First-principles data

[r2SCAN] In3Au3Eu in #59: distance between the nearest gold and indium atoms = 2.71 angstrom, distance between the nearest europium and gold atoms = 3.30 angstrom
[r2SCAN] SnAl3Sr2 in #166: DOS at the Fermi level = 0.43 per eV per atom
[r2SCAN] Hf2CoPd in C2/m: ħω_p = 2.47 eV, RMS Fermi velocity = 3.04 ×10⁵ m/s, ρ_0 × λ = 26.3 ×10⁻¹⁶ Ω m², min. plasma freq. = 2.20 eV, maximum plasma frequency = 2.72 eV, resistivity scaling figure of merit ρλ for the best axis = 22.0 ×10⁻¹⁶ Ω m²
[r²SCAN+U] MnLi3O2F2 in #65: energy separation to the next valence band of the same spin = 0.27 eV
[r²SCAN+rVV10] In4SnS4 in Pa-3: band-gap shift per unit pressure = 104 meV/GPa, calculated change in band gap per unit volumetric strain = -3.42 eV, calculated derivative of the smallest direct gap with respect to ln V = -3.42 eV, modulus of hydrostatic compression = 32.8 GPa
[r²SCAN+rVV10] CH8BLiN2O in #15: B/G = 1.99, longitudinal speed of sound = 4.61 km s⁻¹, transverse sound velocity = 2.53 km s⁻¹, Debye velocity = 2.82 km s⁻¹, Debye temp. = 411 K, minimum lattice thermal conductivity = 1.3 W/m-K
[r2SCAN] InRhCoHf in #216: bare Drude plasma energy = 3.58 eV, energy of the lowest-lying plasmon = 13.96 eV, solar absorptance α_s (opaque) = 51 %, luminous transmittance of a 10 nm thick film = 25 %, mean ε2 over 800–2500 nm (interband only, no Drude term) = 20
[r²SCAN+U] K2Mn3(SO4)3(OH)2·2H2O in Cmc21: E above hull = 0.0 meV atom⁻¹, density = 2.88 g/cm^3
[r2SCAN] alpha-ThSi2-type LaSi2: avg. Bader vol. (La) = 22.4 Å^3, avg. Bader vol. (Si) = 21.6 Å^3
[r²SCAN + SOC] LiFrF2 in #15: SOC-induced valence-band spin splitting = 0.00 meV, linear spin-splitting coefficient for holes = 0.00 eV Å, magnitude of the conduction-band spin splitting = 0.00 meV, spin-splitting coefficient α for conduction electrons = 0.00 eV Å
[r2SCAN] In5FeLa in #123: magnetic moment = 0.0 μB/atom
[GW (G0W0@r²SCAN)] Al2CuAgO4 in #187: quasiparticle weight at the valence band maximum = 0.69, QP renormalization factor Z_CBM = 0.77
[r2SCAN] Ga6MnLa2 in #225: V_zz(La) = 0.00 ×10²¹ V/m², V_zz(Mn) = 0.00 ×10²¹ V/m², V_zz(Ga) = -0.77 ×10²¹ V/m², Ga quadrupolar asymmetry parameter η_Q = 0.00, Ga quadrupolar coupling constant C_Q (absolute value) = 3.20 MHz, highest pure quadrupole resonance frequency of gallium = 1.60 MHz
[r2SCAN] Ag2CuPdF6 in P21/c: mean atomic volume = 13 Å^3/atom
[r2SCAN] MgCaK2F6 in #123: CBM effective mass = 0.55 mₑ
[r2SCAN] Au2Ge2Bi in #139: Au 5d orbital occupancy per atom = 9.6, Au 5d-band center vs. E_F (occupied states) = -5.10 eV, Ge 4s orbital occupancy per atom = 1.7, Ge 4s-band center vs. E_F (occupied states) = -8.00 eV, Ge 4p orbital occupancy per atom = 2.6, Ge 4p-band center vs. E_F (occupied states) = -4.12 eV